Calculated properties

Calculations on Si substituting for Sb (site 1 of 2) in CsRbCd2Sb2 (space group P4mm) (1 in 8) with vdW-DF2 yield a density of states N(E) averaged over approximately E_F ± 0.4 eV of 0.279 states/eV per atom.